Simulation summary

r2SCAN gives an O atom (bonded to 3 Ga; 3.27 Å from the defect) at an O vacancy (charge 0; the missing O was bonded to 3 Ga; nearest metals Ga at 1.5 Å, Ga at 1.6 Å, Ga at 2.2 Å, Ga at 3.4 Å and Ga at 3.5 Å) in amorphous Ga₂O₃ (remark: not checked against measurements; a learned potential made the glass; with the core hole its sign may differ) an O 1s XPS binding energy shift (initial-state approximation) referenced to the mean of all O sites in the defect-free film of -0.58 eV and an O 1s binding energy shift without final-state effects, relative to the same atom in the absence of the defect of -0.18 eV.
r2SCAN predicts that an O atom (bonded to 2 In, 1 Ga and 1 Zn; 2.99 Å from the defect) at interstitial H (charge -1; as H on metal; nearest metals Zn at 1.5 Å, In at 2.0 Å, In at 3.3 Å, Zn at 3.6 Å and In at 3.7 Å) in amorphous InGaZnO_x (In/Ga/Zn molar ratio 1/1/2) (remark: not checked against measurements; a learned potential made the glass; usually not the lowest form at this charge; includes a lasting rearrangement of the glass; without the cell's charged background, about 0.2 eV higher per unit of positive charge; with the core hole its sign may differ) has an O 1s XPS binding energy shift (initial-state approximation) referenced to the mean of all O sites in the defect-free film of -0.09 eV and an O 1s binding energy shift without final-state effects, relative to the same atom in the absence of the defect of -0.16 eV.
r2SCAN predicts that an O atom (bonded to 1 In and 2 Ga; 3.30 Å from the defect) at an O vacancy (charge +2; the missing O was bonded to 4 Ga; nearest metals Ga at 2.1 Å, Ga at 2.1 Å, Ga at 2.1 Å, Ga at 2.2 Å and Ga at 3.3 Å) in amorphous In-Ga-O with In:Ga = 1:2 (remark: not checked against measurements; a learned potential made the glass; without the cell's charged background, about 0.2 eV higher per unit of positive charge; with the core hole its sign may differ) has an O 1s XPS binding energy shift (initial-state approximation) referenced to the mean of all O sites in the defect-free film of -0.31 eV and an O 1s binding energy shift without final-state effects, relative to the same atom in the absence of the defect of -0.14 eV.
r2SCAN predicts that an O atom (neighbours Ga at 1.81 Å (which has 4 O), In at 2.09 Å (5 O), In at 2.15 Å (5 O), Zn at 2.37 Å (5 O)) in a-InGaZnO₄ at a low density of 5.53 g/cm³ (defect-free, quenched sample 8) (remark: not checked against measurements; a learned potential made the glass) has an O 1s XPS binding energy shift (initial-state approximation) referenced to the mean of all O sites in the defect-free film of 0.04 eV.